DFT results

## CaPdAuAg [#119], (100) surface plane, 8.3 Å film
HISS results
remark: doubtful: it includes the strain energy of another functional's geometry
surface energy: 0.8 J/m2

## NpCuPO [P4/nmm], (100) surface, 3.7 Å film
SevenNet-0 (machine-learned potential) results
surface energy: 1.1 J/m2

## BaAuSn₃ [#107], (100) surface plane, 10.0 Å film
optB86b-vdW results
remark: doubtful: it includes the strain energy of another functional's geometry
surface energy: 0.6 J/m2

## Hf₄Fe [#87], (100) surface plane, 11.5 Å film
LDA results
remark: doubtful: it includes the strain energy of another functional's geometry
surface energy: 2.0 J/m2

## KNa₄I₅ [#71], (100) surface plane, 9.2 Å film
r2SCAN results
surface energy: 0.2 J/m2

## RbCaCl₃ [#161], (112̄0) surface plane, 7.5 Å film
PBEsol+D3 results
remark: doubtful: it includes the strain energy of another functional's geometry
surface energy: 0.4 J/m2

## Sr₂AgAl [#11], (010) surface plane, 11.6 Å film
PBEsol results
surface energy: 0.7 J/m2

## Co₄Al₅Si [#12], (010) surface plane, 7.9 Å film
r2SCAN results
surface energy: 2.0 J/m2

## HfZrCS [#160], (112̄0) surface plane, 10.1 Å film
MACE-MPA-0 (machine-learned potential) results
surface energy: 2.0 J/m2

## Ti₂TaSi₂ [#127], (101) surface plane, 9.0 Å film
AM05 results
remark: doubtful: it includes the strain energy of another functional's geometry
surface energy: 2.9 J/m2

## B2 CaPd, (110) surface plane, 14.7 Å film
PBEsol results
surface energy: 0.8 J/m2

## Mg₃ZnIn₂ [#123], (110) surface plane, 6.7 Å film
WC results
remark: doubtful: it includes the strain energy of another functional's geometry
surface energy: 0.8 J/m2

## Ti₂Co₃Al [#65], (100) surface plane, 4.1 Å film
r2SCAN+rVV10 results
remark: doubtful: it includes the strain energy of another functional's geometry
surface energy: 2.6 J/m2

## BiAs₃Se₆ [#11], (010) surface plane, 3.8 Å film
LDA results
remark: doubtful: it includes the strain energy of another functional's geometry
surface energy: 0.3 J/m2

## PrCo₂Si₂ [#139], (100) surface plane, 3.9 Å film
PBEsol results
surface energy: 2.0 J/m2

## CsRbZn₂P₂ [#164], (112̄0) surface plane, 10.2 Å film
r2SCAN results
surface energy: 0.4 J/m2

## CaHg₂ [#191], (112̄0) surface plane, 12.2 Å film
HSE06 results
remark: doubtful: it includes the strain energy of another functional's geometry
surface energy: 0.8 J/m2

## Ba₂SrMg [#123], (110) surface plane, 18.3 Å film
r2SCAN results
surface energy: 0.4 J/m2

## CsHg2GaSe4 [I222], (100) surface, 13.3 Å film
r2SCAN results
surface energy: 0.3 J/m2

## Sc₂ZrIn [#139], (100) surface plane, 8.8 Å film
PBEsol results
surface energy: 1.5 J/m2

## MgAs₂O₆ [#162], (112̄0) surface plane, 4.8 Å film
SevenNet-l3i5 (machine-learned potential) results
surface energy: 1.0 J/m2

## SrGeSe₃ [#12], (001) surface plane, 18.8 Å film
HSE06 results
remark: doubtful: it includes the strain energy of another functional's geometry
surface energy: 0.1 J/m2

## Mn₅Ga₆ [#71], (001) surface plane, 17.7 Å film
HSE12 results
remark: doubtful: it includes the strain energy of another functional's geometry
surface energy: 0.5 J/m2

## Ti2Co2Pd [P4/mbm], (101) surface, 6.6 Å film
EAM (force field) results
surface energy: 1.7 J/m2

## BaZrPd₂Sb₂ [#164], (112̄0) surface plane, 9.1 Å film
SOGGA results
remark: doubtful: it includes the strain energy of another functional's geometry
surface energy: 1.0 J/m2

## Cr₃Rh₇ [#12], (110) surface plane, 14.4 Å film
MACE-MPA-0 (machine-learned potential) results
remark: not the ground state
surface energy: 2.4 J/m2

## Zr₃In₂Al [#123], (110) surface plane, 4.4 Å film
BEEF-vdW results
remark: doubtful: it includes the strain energy of another functional's geometry
surface energy: 1.4 J/m2

## ZrPdIn₂ [#63], (001) surface plane, 6.9 Å film
HISS results
remark: doubtful: it includes the strain energy of another functional's geometry
surface energy: 1.6 J/m2

## Hf₂Rh₆C [#225], (111) surface plane, 13.7 Å film
HSE06 results
remark: doubtful: it includes the strain energy of another functional's geometry
surface energy: 2.5 J/m2

## SrCaTi₂O₆ [#121], (100) surface plane, 8.1 Å film
rigid-ion Morse (force field) results
surface energy: 1.6 J/m2

## Mn₆Co₅Ga [#65], (010) surface plane, 18.1 Å film
r2SCAN results
surface energy: 2.5 J/m2

## La₂AsSe [#141], (001) surface plane, 6.1 Å film
PET-OMAD-S (machine-learned potential) results
surface energy: 0.5 J/m2